DFT results

IrSbSe4 in C2/m
functional: r2SCAN
bulk modulus: 28 GPa

Al10Mn3 in P63/mmc
functional: r2SCAN
bulk modulus: 102 GPa